Computed values

rhombohedral Y2SiCl2 in R-3m, temperature: 600, bands: hse06, doping: 20 | Boltzmann transport at a constant relaxation time (r2SCAN's bands fitted to HSE06's, with spin-orbit coupling) | n-type Seebeck coefficient S (CRTA, n = 10²⁰ cm⁻³, T = 600 K) -241 μV K⁻¹ | conductivity effective mass at an electron concentration of 10²⁰ cm⁻³ and 600 K 0.36 m_0 | Fermi surface complexity factor at 600 K for an electron concentration of 10²⁰ cm⁻³ 8.3 | power factor S²σ at optimal electron doping at 600 K for a relaxation time of 10 fs 52.5 μW/(cm K²) | n-type PF_max (best axis, 600 K, τ = 10 fs) 78.7 μW/(cm K²) | n-type PF_best/PF_worst at 600 K and the optimal doping for the best axis 310.2